InGa2Al3As6 (space group P1), Sb substituting for As (site 4 of 6), 1 out of 12; DFT (PBE); substitution energy: 0.59 eV
ZrSn2PtSe8 (space group P2/m), sheet, 2L; r2SCAN+D3(BJ); cleavage energy: 0.31 J/m2
Ag2In(11-20) slab (space group R3m), 7.6 Å thin film; DFT-LDA; surface energy: 0.81 J/m2
Ti6InAlC2 (space group P4/mmm), Si substituting for Al, 1 in 4; r2SCAN meta-GGA; density of states within about 0.4 eV of the Fermi level: 0.652 states/eV per atom
In4P3N (space group P-43m); DFT (PBE); shear modulus (Hill average): 32.53 GPa; Young's modulus (Hill average): 84.35 GPa; energy of mixing from InP and InN in the F-43m structure: 94.59 meV/atom; Poisson's ratio (Hill average): 0.296; Vickers hardness (empirical estimate): 4.912 GPa; longitudinal speed of sound in a polycrystal: 4.743 km/s
Rb3BrI2(1 1 0) slab (space group P4/mmm), 12.1 Å thin film; DFT (PBEsol); electron affinity: 1.75 eV
TiTaAl6 (space group Cmmm), Sn substituting for Al (site 3 of 3), 1 in 24; r2SCAN meta-GGA; substitution energy: 1.12 eV
Mg3ZnS2O2 (space group Cmmm); DFT (PBEsol); shear modulus (Hill average): 62.89 GPa; Young's modulus (Hill average): 155.1 GPa; highest zone-centre vibration of the computed cell: 489.8 cm⁻¹; Poisson's ratio (Hill average): 0.234; longitudinal speed of sound in a polycrystal: 7.141 km/s; transverse speed of sound in a polycrystal: 4.211 km/s
InAlO3 (space group P63/mmc), neutral Al vacancy, 30-atom cell, from the pure elements; DFT-LDA (remark: doubtful: it includes the strain energy of another functional's geometry); formation energy: 12.33 eV
TaNbN2 (space group Imm2), (100) surface, 7.3 Å film; DFT (PBEsol); mean distance to the nearest neighbour: 2.128 Å; distance between the film's outermost nuclei: 5.722 Å; shortest distance between two atoms: 2.034 Å
Sn2ZnO3 (space group P21/m); PBE+D3; formation energy: -1.12 eV/atom
CsRbZrF6 (space group P3m1); DFT (PBEsol); mean electronic relative permittivity: 2.303; long-wavelength refractive index (mean over directions): 1.518; birefringence (extraordinary less ordinary index): -0.022